First-principles data

r2SCAN+rVV10 run on CuO (P4/nmm, No. 129), lattice fixed to that of SnO finished: calculated VBM–CBM gap = 0.00 eV